Computed values

r2SCAN+rVV10//rev-vdW-DF2 predicts that the reaction SiH2I2* → SiHI2* + H* on Si-terminated PtSi(011) (axes b < a < c) precovered with 17.7 Pt per nm² (1.58 nm² cell) (remark: not checked against measurements; an adsorbed state may be short-lived; it may split as it lands; a pose with a barely broken bond is lower) has a reaction energy E_rxn, non-interacting separate adsorbates of -1.31 eV. r2SCAN meta-GGA gives a Ga atom (neighbours O at 1.82, 1.84, 1.90 and 1.95 Å; nearest metal Ga at 3.06 Å; 2.1 Å from the defect) at an O vacancy (charge +2; the missing O was bonded to 2 Ga and 1 Zn; nearest metals Zn at 2.1 Å, Ga at 2.1 Å, Ga at 2.5 Å, Ga at 3.1 Å and Ga at 3.7 Å) in amorphous Ga-Zn oxide (Ga:Zn = 1:1) (remark: such values missed their lab check; a learned potential made the glass; includes a lasting rearrangement of the glass) a C_Q(⁷¹Ga) of 25.2 MHz and an asymmetry ηQ of the quadrupole coupling tensor of 0.57.